DFT results

Within PBE, Sc2GaN3 (I4/mmm) (remark: doubtful: it includes the strain energy of another functional's geometry) is found to have an E$_{f}$ of -1.23 eV/atom.
An atomically thin sheet of indium telluride InTe (two monolayers in the same orientation, tellurium above tellurium) was studied in PBE+D3(BJ), where its electron affinity χ equals 3.93 eV.
Within HSE06@PBE, an atomically thin sheet of molybdenum telluride MoTe$_{2}$ (bilayer, 180° twist, Te above a hollow site) (remark: doubtful: the step to a band edge, which was taken from another method's bands, may not hold here) is found to have an electron affinity χ of 3.48 eV.
Within PBEsol, AlGa$_{3}$N$_{2}$SbP (Cm, monoclinic) (superlattice period 1 + 1) is found to have an atomic volume of 17.3 Å^3/atom.
Within SevenNet-0+D3(BJ) (machine-learned potential), an atomically thin sheet of ordered In$_{0.5}$Ga$_{0.5}$Se$_{0.5}$Te$_{0.5}$ (180°-twisted bilayer, Se-on-Te stacking) is found to have a binding energy per unit area between the two layers of 0.221 J m-2.
ordered SnSe$_{0.5}$S$_{0.5}$ (Pmc2$_{1}$, orthorhombic) (superlattice period 1 + 1) was studied in rev-vdW-DF2, where its atomic volume equals 26.1 Å^3/atom.
cubic inverse perovskite Sr$_{3}$GeO was studied in MACE-MPA-0+D3(BJ) (machine-learned potential), where its E$_{f}$ equals -1.56 eV/atom.
Within PET-OMat-S (machine-learned potential), ordered Al$_{0.5}$Ga$_{0.5}$N (P$\bar{6}$m2, hexagonal) (superlattice period 3 + 3) is found to have an atomic volume of 10.8 Å^3/atom.